ordered ZnSe$_{0.25}$S$_{0.75}$ (No. 215), iron atom occupying a zinc lattice site (Fe$_{Zn}$), ordered alloy, at the chemical-potential limit that minimizes the defect formation energy, μ_Fe = -0.34 eV and μ_Zn = -1.19 eV referenced to the elements by r2SCAN with HSE06 band edges (remark: not checked against measurements) => formation energy in the +1 charge state with the Fermi level at the valence band maximum -0.72 eV, formation energy in the 0 charge state with the Fermi level at the valence band maximum 0.27 eV, formation energy in the -1 charge state with the Fermi level at the valence band maximum 2.98 eV, formation energy with the Fermi level at midgap 0.27 eV
stibnite (Sb$_2$S$_3$), arsenic atom occupying a sulfur lattice site (As$_{S}$), Wyckoff position 4c, coordinated by 3 Sb at an average distance of 2.72 Å by r2SCAN+rVV10 with HSE06 band edges (remark: such peaks were too low in GaN; this method missed its lab check on levels) => E$_{em}$ (radiative e⁻ capture, initial charge 0) 1.31 eV
the reaction CHCN* → CH* + CN* on Co/Si-terminated CoSi2(110) by RPBE//rev-vdW-DF2 (remark: not checked against measurements) => ΔE of reaction with adsorbates at infinite separation 0.24 eV
Ag (No. 225), Cl$_{i}$ diffusion, Cl$_2$ pressure of 1 bar, dilute limit assumed, compound phases excluded by PBEsol + harmonic transition-state theory on rescaled r2SCAN geometries and vibrations (remark: not checked against measurements) => log10 permeability in atoms/(m·s) at 100 °C -18.3, log10 permeability in atoms/(m·s) at 400 °C -2.1, log10 permeability in atoms/(m·s) at 800 °C 5.4
ordered AlSb$_{0.5}$As$_{0.5}$ (No. 115), silicon atom occupying an antimony lattice site (Si$_{Sb}$), chemically ordered alloy by r2SCAN+rVV10 with HSE06 band edges (remark: this method missed its lab check) => most positive stable charge state 0.00 e, lowest stable charge state -1 e
wurtzite AlN (P63mc), Ge on Al's site next to Ge on Al's site, in its lowest form at each charge by HSE06 (remark: not checked against measurements) => formation energy change ΔE$_{form}$ of the defect in charge state 0 for a -1.5% hydrostatic change in cell volume 177 meV, formation energy change ΔE$_{form}$ of the defect in charge state 0 for a +1.5% hydrostatic change in cell volume -175 meV, formation energy at -2% (001) biaxial strain relative to the unstrained crystal, q = 0 42 meV, formation energy at +2% (001) biaxial strain relative to the unstrained crystal, q = 0 -73 meV, formation energy at -1% strain under [100] uniaxial stress relative to the unstrained crystal, charge state 0, energetically most favourable orientation -1 meV, formation energy at +1% strain under [100] uniaxial stress relative to the unstrained crystal, charge state 0, energetically most favourable orientation -16 meV
bare Ge(100), with buckled dimers (p(2×2)), band of the rock of CH3 bonded to Si (the highest in wavenumber of 3 such; 3 modes per cell) at the reacting site after the step SiMe3(NMe2) → SiMe3* + NMe2*, 1.3 nm² cell by GGA-PBEsol (remark: not checked against measurements; the product may have lower forms; rough, from few k-points) => infrared intensity per cell, sum of the two in-plane polarizations 450 km/mol
RuAl (No. 221), randomly placed Ag atoms on Ru sites, 6% of Ru sites, equivalent to 2.8 per 100 total lattice sites by GGA-PBEsol => ρ$_{calc}$ 8.02 g cm⁻³, (V − V$_{perfect}$)/V$_{perfect}$ at equal number of lattice sites (uncertainty ≥ 0.5 pp) 0.8 %
W (No. 229), randomly placed Sn atoms on W sites, 3.0 for every 100 atomic sites of the perfect crystal by GGA-PBEsol => ρ$_{calc}$ 19.3 g cm⁻³, (V − V$_{perfect}$)/V$_{perfect}$ at equal number of lattice sites (uncertainty ≥ 0.5 pp) 0.7 %
YAl$_3$N$_4$ (No. 8), platinum atom occupying an aluminum lattice site (Pt$_{Al}$), atomically ordered alloy, substitution at the 2a Wyckoff site, 4 neighbouring N atoms, average site–N distance 1.95 Å by r²SCAN => shortest Pt–N bond length, q = -1 2.00 angstrom, distance of the Pt atom from the lattice site, charge -1 0.64 angstrom, shortest Pt–N bond length, q = -2 2.10 angstrom, distance of the Pt atom from the lattice site, charge -2 0.73 angstrom, shortest Pt–N bond length, q = -3 2.09 angstrom, distance of the Pt atom from the lattice site, charge -3 0.85 angstrom
interstitial H near the interface of amorphous La2O3 on amorphous HfO2, 2.6 Å into the amorphous HfO2 from interface 1, bonded to 1 O at charge +1, bonded to 1 Hf + 2 La at charge -1 by r²SCAN (remark: one site in one model; the H stays a proton, with its electrons on the stack's own atoms; not converged with the cell's size; a charge may be bound only by the small cell; its depth differs with its charge; the same calculation in HSE06 missed its lab check) => Hubbard U of the defect level, U_eff, with q = 0 as the middle charge state -2.77 eV
CO$_2$ on unpassivated hexagonal La$_2$O$_3$(0001), molecular adsorbate, areal density 0.83 nm⁻² by r2SCAN+rVV10 (remark: a bond of the surface opens) => Q$_{Bader}$(adsorbate), net -0.30 e, E$_{vac}$(after adsorption) − E$_{vac}$(before adsorption) 0.45 eV